Calculations on KLaBaF6 (potassium lanthanum barium fluoride) in P3 with HSE06 yield a lowest optical phonon at the zone centre (negative if imaginary) of 29.56 cm⁻¹.
Calculations on YGaF6 (yttrium gallium fluoride) in Fm-3m (biaxially strained by +2% in the (001) plane) with PBEsol yield a lowest optical phonon at the zone centre (negative if imaginary) of 52.35 cm⁻¹, a mean electronic relative permittivity of 2.067, a long-wavelength refractive index (mean over directions) of 1.438 and a birefringence (extraordinary less ordinary index) of -0.004.